First-principles data

HfVCSi (space group R3m) / PBEsol / volume 13 Å³/atom